{"formula": "monoclinic zirconia", "case": "defect pair of a substitutional Ca impurity at the Zr site and a substitutional Cl impurity at the O site (Ca_Zr–Cl_O), charge 0, spin 1/2, on the O site with 3 Zr at a mean 2.09 Å, about C1 symmetry, nucleus: Zr with 7 O at 2.06 to 2.24 Å, 2.22 Å from the atom with the most spin", "xc": "DD-PBE0 on HSE06 geometries", "remark": "this charge is never the stable one; the isotropic part lacks core polarization", "b(⁹¹Zr) (axial hf coupling, A∥ = a + 2b) [MHz]": -0.84}
{"formula": "the aqueous cleavage of the Si-N bond of SiCl(OH)2-NHSiH3 (a cluster model of nitride with leftover Cl) by F⁻ with NH4⁺", "case": "3 further explicit waters, etchant at 1 mol/L, its parts already together, associative path", "xc": "ωB97M-V/C-PCM//B3LYP-D4", "remark": "this method missed its lab check", "ΔG(INT3, adduct) vs. separated reactants at 25 °C [kJ mol⁻¹]": 10.5, "Gibbs free energy of the fourth transition state (Si-N bond cleavage) relative to the separated reactants at 25 °C [kJ mol⁻¹]": 20.6, "G_rel of the product complex (25 °C, reference: infinitely separated reactants) [kJ mol⁻¹]": -14.3}
{"formula": "Mg on Ga's site with added H near the interface of Si3N4 on the polar faces of GaN", "case": "0.9 Å into the GaN from interface 1, the Ga face, (0001), of GaN against Si3N4", "xc": "HSE", "remark": "one site in one model; its depth differs with its charge", "total spin magnetization in charge state 0 [μ_B]": 0.00}
{"formula": "amorphous In3GaZn2O8 with an amorphous HfO2 overlayer", "case": "O atom (bonded to 1 Zn at 1.98 Å and 2 Hf at 2.02 to 2.04 Å; 2.2 Å from the defect's centre; 1.5 Å into the amorphous HfO2 from the interface) at an O vacancy with added NH (charge +2; 0.4 Å into the amorphous In3GaZn2O8 from the interface) in a stack", "xc": "HSE", "remark": "one small model of the interface; includes a wider rearrangement of the stack; the passivant doesn't stay bonded at the defect; a lower structure may be missing", "q_IAO(O) in the ground state [e]": -0.93}
{"formula": "rhenium", "sg": "P6_3/mmc, No. 194", "case": "unsupported 3.11-nm-thick nanosheet with (10-10) faces, made, 26 atomic layers, both faces Re-terminated and cut 0.80 Å above the next layer", "xc": "RPBE on rescaled r2SCAN geometries", "density of states at the Fermi level [states/(eV atom)]": 0.838}
{"formula": "zinc-blende silicon carbide", "case": "substitutional F impurity at the C site (F_C), charge +2, 1 unpaired electron, no free-carrier scattering, 1e20 defects/cm³", "xc": "PBEsol (partly with r2SCAN force constants) + T-matrix and Boltzmann transport", "remark": "the same calculation in r2SCAN missed its lab check on dopants that give free carriers; the defect's scattering is probably a little low; leaves out scattering by the defect's spin or reorientation; may not be converged in the phonon mesh; from a small supercell, whose images affect the defect strongly; rough, as an atom is too loosely held to be harmonic", "phonon thermal conductivity at 200 K [W/(m K)]": 231, "phonon thermal conductivity at 400 K [W/(m K)]": 152, "phonon thermal conductivity at 600 K [W/(m K)]": 113}
{"formula": "α-alumina", "sg": "R-3c, No. 167", "case": "defect pair of a substitutional C impurity at the O site and a substitutional Ca impurity at the Al site (C_O–Ca_Al), charge -1, spin 1, about C1 symmetry, nucleus: Al with 5 O at 1.86 to 2.01 Å and 1 C at 1.94 Å, 1.94 Å from the atom with the most spin", "xc": "PBEsol on HSE06 geometries", "²⁷Al nuclear quadrupole coupling constant (NQCC) [MHz]": -9.67, "integrated spin magnetization in the atom's Voronoi volume [electrons]": 0.052}
{"formula": "SiH3SiH2 adsorbed on a silicon-terminated TaSi2(10-12) slab precovered with 6.5 iodine atoms per nm²", "case": "1.53 nm² cell", "xc": "RPBE//rev-vdW-DF2", "remark": "the same calculation in rev-vdW-DF2 missed its lab check on clean surfaces; the surface itself rearranges; an adsorbed state may be short-lived; the search may have missed a lower arrangement of the layer; the clean surface was searched harder than the layer", "coverage-induced change in adsorption energy from the clean surface (positive if weaker) [eV]": 2.34}
{"formula": "polar orthorhombic (Pca21) HfO2 with Sr on 6.25% of the cation sites and compensating vacancies on 3.12% of the O sites", "case": "(111) film at 0% biaxial strain, one quasi-random Hf30Sr2O62 cell, uniform polarization reversal with oxygen crossing the cation planes, through Pbcm", "xc": "r²SCAN", "remark": "not checked against measurements", "activation barrier for ferroelectric switching [meV per formula unit]": 153.7, "energy of the switched state relative to the initial state, with the dopant sites unchanged [meV per formula unit]": 0.0, "Ps = ΔP/2 along the c axis [μC/cm²]": 64.5}
{"formula": "fluorinated wurtzite ZnO(10-10) with 11.9 F per nm²", "case": "surface O atom (bonded to 3 Zn, and to Ga of the adsorbate; 1.6 Å below the adsorbate-free surface's top heavy atom) beside reacted GaMe3 (split into C2H6Ga (on F and O) and CH3 (on Zn)), coverage 0.75 per nm²", "xc": "HSE06 ΔSCF on r2SCAN+rVV10 geometries", "remark": "its lab check passed, but had no case like this; the surface is metastable, as it has a lower form; other products may be lower", "O 1s core ionization energy (relative to the vacuum level of the surface with no adsorbate, calibrated using one experimental peak) [eV]": 537.54, "O 1s core-level shift with respect to the substrate line [eV]": 0.30}
{"formula": "fluorinated (-111) facet of m-HfO2 carrying 18.3 F per square nanometre", "case": "reaction Hf(NH2)3* + F* → Hf vacancy + HfF(NH2)3(g) at a top Hf atom (originally bonded to 6 F; already out on the surface, 6.3 Å from its lattice site), in a rebuilt form of the surface, 1.31 nm² cell", "xc": "rev-vdW-DF2//r2SCAN+rVV10", "remark": "not checked against measurements; the surface has many rebuilt forms, and lower ones may exist; the surface is metastable, as it has a lower form", "energy to desorb the etch product [eV]": 3.12}
{"formula": "antiferrodistortive strontium titanate", "case": "substitutional Re impurity at the Ti site (Re_Ti), net spin 1 μB at charge +2 and 2 μB at charge +1", "xc": "HISS", "remark": "depends on the cell's size; may include a distortion of the host itself; such values missed their lab check", "energy released on relaxing charge state +2 from the equilibrium geometry of charge state +1 to its own [eV]": 1.06, "mean number of phonons emitted (Huang–Rhys factor) on relaxing in charge state +2 from the charge +1 geometry": 17, "1D effective phonon energy ħΩ, charge +2, +2/+1 CCD [meV]": 54, "energy released on relaxing charge state +1 from the equilibrium geometry of charge state +2 to its own [eV]": 1.05, "mean number of phonons emitted (Huang–Rhys factor) on relaxing in charge state +1 from the charge +2 geometry": 17, "1D effective phonon energy ħΩ, charge +1, +2/+1 CCD [meV]": 53}